Computed values

r2SCANh predicts that Zn$_{26}$PtO$_{27}$ (space group I4/mmm, #139) has a net spin moment of 0.00 μ_B/atom. r2SCAN predicts that Sr$_{4}$NiPd$_{3}$B$_{4}$N$_{4}$ (space group Pccm, #49) has a net spin moment of 0.00 μ_B/atom. r2SCAN+rVV10 gives IrNb3Mo2Te8 (space group Cm) a net spin moment of 0.01 μ_B/atom. LDA gives LiYAu$_{4}$ (space group F$\bar{4}$3m, #216) a net spin moment of 0.00 μ_B/atom. r2SCAN predicts that Pr2Si2S7 (space group P21/c) (remark: 4f moments left out) has a net spin moment of 0.00 μ_B/atom. PBEsol gives Hf$_{2}$SiN$_{4}$ (space group Fd$\bar{3}$m, #227) a net spin moment of 0.00 μ_B/atom. r2SCANh predicts that Ge$_{15}$TeO$_{32}$ (space group C2, #5) has a net spin moment of 0.00 μ_B/atom. r2SCAN predicts that Sc$_{3}$Cu$_{11}$ (space group Immm, #71) has a net spin moment of 0.00 μ_B/atom. r2SCAN predicts that TaMnNi$_{2}$Pt$_{4}$ (space group I4/mmm, #139) has a net spin moment of 0.00 μ_B/atom. r2SCAN predicts that In$_{3}$Ir(BO$_{3}$)$_{4}$ (space group P$\bar{1}$, #2) has a net spin moment of 0.00 μ_B/atom. r2SCAN gives ThCo$_{3}$ (space group P2$_{1}$/m, #11) a net spin moment of 0.00 μ_B/atom. r2SCAN predicts that Si$_{3}$CO$_{4}$ (space group Cmcm, #63) has a net spin moment of 0.00 μ_B/atom. HSE06 gives Ta$_{2}$V$_{4}$O$_{9}$ (space group P$\bar{3}$c1, #165) a net spin moment of 0.00 μ_B/atom. r2SCAN predicts that Rh$_{2}$WO$_{6}$ (space group I4/m, #87) has a net spin moment of 0.00 μ_B/atom. r2SCAN+U gives RbCu$_{3}$Ni$_{4}$(P$_{2}$O$_{6}$F)(P$_{2}$O$_{7}$)$_{3}$ (space group P1, #1) (remark: the magnetic order is undecided) a net spin moment of 0.02 μ_B/atom. r2SCAN predicts that Ta7N9 (space group C2/m) has a net spin moment of 0.00 μ_B/atom. HSE06 gives Tl3InTiGeO10 (space group P21/m) a net spin moment of 0.00 μ_B/atom. r2SCAN+rVV10 gives ThZr4Ti2TcSe16 (space group C2/m, #12) (remark: the magnetic order is undecided) a net spin moment of 0.12 μ_B/atom. PBE0 gives Li$_{2}$CaLuMgAlN$_{4}$ (space group P2$_{1}$/c, #14) a net spin moment of 0.00 μ_B/atom. r2SCAN predicts that ordered PdSn$_{0.5}$Ge$_{0.5}$ (space group P2$_{1}$/m, #11) has a net spin moment of 0.00 μ_B/atom. HSE06 gives Zr2N2Se (space group P-3m1) a net spin moment of 0.00 μ_B/atom. r2SCAN gives Sc6C3Sb2HF (space group P3m1) a net spin moment of 0.00 μ_B/atom. r2SCAN0 predicts that Cs$_{3}$AsO$_{3}$ (space group R$\bar{3}$c, #167) has a net spin moment of 0.00 μ_B/atom. HSE06+D3 predicts that Ru$_{5}$Os$_{3}$PdPt (space group R3m, #160) has a net spin moment of 0.00 μ_B/atom.